DFT results

compound & space group & method & result \\
\hline
Sc$_{3}$Ir & Pnma, orthorhombic & r²SCAN & compression modulus 85 GPa \\
PaIrAl & P-62m, hexagonal & r²SCAN & electron occupation of the 3p subshell per aluminum atom 2.0; centre of gravity of the occupied Al 3p states with respect to the Fermi energy -3.15 eV \\
CH$_{2}$ClHgN$_{5}$ & P2$_{1}$/c, monoclinic & r²SCAN+rVV10 & d$_{NN}$(N–H) 1.01 Å; first-neighbor distance r(N–N) 1.27 Å; d$_{NN}$(C–N) 1.33 Å; d$_{NN}$(Hg–N) 2.11 Å; d$_{NN}$(H–Cl) 2.32 Å \\
LaNiBC & P4/nmm & r²SCAN & average interband ε₂ between 800 and 2500 nm 22 \\